Calculated properties

With r2SCAN + spin-orbit coupling, we obtain for monoclinic UTa2O8 (C2/m) a SOC-induced valence-band spin splitting of 0.00 meV, a valence-band linear Rashba/Dresselhaus spin-splitting coefficient of 0.00 eV Å, a spin splitting of the conduction band of 0.00 meV and a conduction-band spin-splitting coefficient α of 0.00 eV Å.

With r2SCAN + spin-orbit coupling, we obtain for CdI2-type silicon(IV) sulfide a SOC-induced valence-band spin splitting of 0.00 meV, a valence-band linear Rashba/Dresselhaus spin-splitting coefficient of 0.00 eV Å, a spin splitting of the conduction band of 0.00 meV and a conduction-band spin-splitting coefficient α of 0.00 eV Å.

Calculations on C8H8N8O7 (P-1) with r2SCAN + spin-orbit coupling yield a SOC-induced valence-band spin splitting of 0.00 meV, a valence-band linear Rashba/Dresselhaus spin-splitting coefficient of 0.00 eV Å, a spin splitting of the conduction band of 0.00 meV and a conduction-band spin-splitting coefficient α of 0.00 eV Å.

Calculations on Li4NiPdO6 (C2) with r2SCAN + spin-orbit coupling yield a SOC-induced valence-band spin splitting of 9 meV, a valence-band linear Rashba/Dresselhaus spin-splitting coefficient of 0.10 eV Å and a spin splitting of the conduction band of 13 meV.

Calculations on tetragonal SrB2S4 (I4/m) with r2SCAN + spin-orbit coupling yield a SOC-induced valence-band spin splitting of 0.00 meV, a valence-band linear Rashba/Dresselhaus spin-splitting coefficient of 0.00 eV Å, a spin splitting of the conduction band of 0.00 meV and a conduction-band spin-splitting coefficient α of 0.00 eV Å.

Calculations on trigonal K3YU2O9 (P-3m1) with r2SCAN + spin-orbit coupling yield a SOC-induced valence-band spin splitting of 0.00 meV, a valence-band linear Rashba/Dresselhaus spin-splitting coefficient of 0.00 eV Å, a spin splitting of the conduction band of 0.00 meV and a conduction-band spin-splitting coefficient α of 0.00 eV Å.

Calculations on orthorhombic Ba2MgS3 (Pnma) with r2SCAN + spin-orbit coupling yield a SOC-induced valence-band spin splitting of 0.00 meV, a valence-band linear Rashba/Dresselhaus spin-splitting coefficient of 0.00 eV Å, a spin splitting of the conduction band of 0.00 meV and a conduction-band spin-splitting coefficient α of 0.00 eV Å.

Calculations on monoclinic PbHfSi2O7 (C2) with r2SCAN + spin-orbit coupling yield a SOC-induced valence-band spin splitting of 0.00 meV, a spin splitting of the conduction band of 33 meV and a conduction-band spin-splitting coefficient α of 0.27 eV Å.

Calculations on Sr3Pa2MgP6 (C2/m) with r2SCAN + spin-orbit coupling yield a SOC-induced valence-band spin splitting of 0.00 meV, a valence-band linear Rashba/Dresselhaus spin-splitting coefficient of 0.00 eV Å, a spin splitting of the conduction band of 0.00 meV and a conduction-band spin-splitting coefficient α of 0.00 eV Å.

With r2SCAN + spin-orbit coupling, we obtain for triclinic CsCuS4 (P-1) a SOC-induced valence-band spin splitting of 0.00 meV, a valence-band linear Rashba/Dresselhaus spin-splitting coefficient of 0.00 eV Å, a spin splitting of the conduction band of 0.00 meV and a conduction-band spin-splitting coefficient α of 0.00 eV Å.

With r2SCAN + spin-orbit coupling, we obtain for tetragonal Ca4Bi2S (I4/mmm) a SOC-induced valence-band spin splitting of 0.00 meV, a valence-band linear Rashba/Dresselhaus spin-splitting coefficient of 0.00 eV Å, a spin splitting of the conduction band of 0.00 meV and a conduction-band spin-splitting coefficient α of 0.00 eV Å.

Calculations on β-uranyl sulphate with r2SCAN + spin-orbit coupling yield a SOC-induced valence-band spin splitting of 0.00 meV, a valence-band linear Rashba/Dresselhaus spin-splitting coefficient of 0.00 eV Å, a spin splitting of the conduction band of 0.00 meV and a conduction-band spin-splitting coefficient α of 0.00 eV Å.

With r2SCAN + spin-orbit coupling, we obtain for Rb3Bi5Cu2S10 (Pnnm) a SOC-induced valence-band spin splitting of 0.00 meV, a valence-band linear Rashba/Dresselhaus spin-splitting coefficient of 0.00 eV Å, a spin splitting of the conduction band of 0.00 meV and a conduction-band spin-splitting coefficient α of 0.00 eV Å.

Calculations on cubic LiIn3F6 (Fm-3m) with r2SCAN + spin-orbit coupling yield a SOC-induced valence-band spin splitting of 0.00 meV, a valence-band linear Rashba/Dresselhaus spin-splitting coefficient of 0.00 eV Å, a spin splitting of the conduction band of 0.00 meV and a conduction-band spin-splitting coefficient α of 0.00 eV Å.

Calculations on triclinic K2BeSnF6 (P1) with r2SCAN + spin-orbit coupling yield a SOC-induced valence-band spin splitting of 0.00 meV, a valence-band linear Rashba/Dresselhaus spin-splitting coefficient of 0.06 eV Å, a spin splitting of the conduction band of 14 meV and a conduction-band spin-splitting coefficient α of 0.23 eV Å.

With r2SCAN + spin-orbit coupling, we obtain for rhombohedral Ba2ThPoO6 (R-3) a SOC-induced valence-band spin splitting of 0.00 meV, a valence-band linear Rashba/Dresselhaus spin-splitting coefficient of 0.00 eV Å, a spin splitting of the conduction band of 0.00 meV and a conduction-band spin-splitting coefficient α of 0.00 eV Å.

With r2SCAN + spin-orbit coupling, we obtain for tetragonal Cs2PbZnO4 (I-4) a SOC-induced valence-band spin splitting of 0.00 meV, a valence-band linear Rashba/Dresselhaus spin-splitting coefficient of 0.06 eV Å and a spin splitting of the conduction band of 0.00 meV.

Calculations on monoclinic YSiF7 (P2_1) with r2SCAN + spin-orbit coupling yield a SOC-induced valence-band spin splitting of 3 meV and a spin splitting of the conduction band of 0.00 meV.

Calculations on monoclinic Li2CeSc2Se6 (C2/m) with r2SCAN + spin-orbit coupling yield a SOC-induced valence-band spin splitting of 0.00 meV, a valence-band linear Rashba/Dresselhaus spin-splitting coefficient of 0.00 eV Å, a spin splitting of the conduction band of 0.00 meV and a conduction-band spin-splitting coefficient α of 0.00 eV Å.

With r2SCAN + spin-orbit coupling, we obtain for trigonal CsTlTiBr6 (P312) a SOC-induced valence-band spin splitting of 140 meV and a spin splitting of the conduction band of 31 meV.

Calculations on orthorhombic Rb3BrF2 (Immm) with r2SCAN + spin-orbit coupling yield a SOC-induced valence-band spin splitting of 0.00 meV, a valence-band linear Rashba/Dresselhaus spin-splitting coefficient of 0.00 eV Å, a spin splitting of the conduction band of 0.00 meV and a conduction-band spin-splitting coefficient α of 0.00 eV Å.

Calculations on rhombohedral Na4Bi3InS8 (R-3m) with r2SCAN + spin-orbit coupling yield a SOC-induced valence-band spin splitting of 0.00 meV, a valence-band linear Rashba/Dresselhaus spin-splitting coefficient of 0.00 eV Å, a spin splitting of the conduction band of 0.00 meV and a conduction-band spin-splitting coefficient α of 0.00 eV Å.

With r2SCAN + spin-orbit coupling, we obtain for monoclinic C6H20N2O8P2 (P2_1/c) a SOC-induced valence-band spin splitting of 0.00 meV, a valence-band linear Rashba/Dresselhaus spin-splitting coefficient of 0.00 eV Å, a spin splitting of the conduction band of 0.00 meV and a conduction-band spin-splitting coefficient α of 0.00 eV Å.

Calculations on monoclinic K3Bi2ScTe6 (C2/m) with r2SCAN + spin-orbit coupling yield a SOC-induced valence-band spin splitting of 0.00 meV, a valence-band linear Rashba/Dresselhaus spin-splitting coefficient of 0.00 eV Å, a spin splitting of the conduction band of 0.00 meV and a conduction-band spin-splitting coefficient α of 0.00 eV Å.

Calculations on orthorhombic ScAlN2 (Pmc2_1) with r2SCAN + spin-orbit coupling yield a SOC-induced valence-band spin splitting of 0.00 meV and a spin splitting of the conduction band of 0.00 meV.

With r2SCAN + spin-orbit coupling, we obtain for monoclinic C7H7AgO3S (P2_1/c) a SOC-induced valence-band spin splitting of 0.00 meV, a valence-band linear Rashba/Dresselhaus spin-splitting coefficient of 0.00 eV Å, a spin splitting of the conduction band of 0.00 meV and a conduction-band spin-splitting coefficient α of 0.00 eV Å.

Calculations on trigonal Cs3PbCd2Br9 (P-3m1) with r2SCAN + spin-orbit coupling yield a SOC-induced valence-band spin splitting of 0.00 meV, a valence-band linear Rashba/Dresselhaus spin-splitting coefficient of 0.00 eV Å, a spin splitting of the conduction band of 0.00 meV and a conduction-band spin-splitting coefficient α of 0.00 eV Å.

Calculations on C13H11ClN2O7 (P-1) with r2SCAN + spin-orbit coupling yield a SOC-induced valence-band spin splitting of 0.00 meV, a valence-band linear Rashba/Dresselhaus spin-splitting coefficient of 0.00 eV Å, a spin splitting of the conduction band of 0.00 meV and a conduction-band spin-splitting coefficient α of 0.00 eV Å.

Calculations on Cu2GaAlSe2S2 (C2) with r2SCAN + spin-orbit coupling yield a SOC-induced valence-band spin splitting of 1 meV, a valence-band linear Rashba/Dresselhaus spin-splitting coefficient of 0.09 eV Å, a spin splitting of the conduction band of 0.00 meV and a conduction-band spin-splitting coefficient α of 0.07 eV Å.

With r2SCAN + spin-orbit coupling, we obtain for monoclinic MgAl2B28 (Cm) a SOC-induced valence-band spin splitting of 0.00 meV and a spin splitting of the conduction band of 0.00 meV.

Calculations on triclinic C19H14FNO2 (P-1) with r2SCAN + spin-orbit coupling yield a SOC-induced valence-band spin splitting of 0.00 meV, a valence-band linear Rashba/Dresselhaus spin-splitting coefficient of 0.00 eV Å, a spin splitting of the conduction band of 0.00 meV and a conduction-band spin-splitting coefficient α of 0.00 eV Å.

Calculations on monoclinic Li4CdGe2S7 (Cc) with r2SCAN + spin-orbit coupling yield a SOC-induced valence-band spin splitting of 0.00 meV and a spin splitting of the conduction band of 0.00 meV.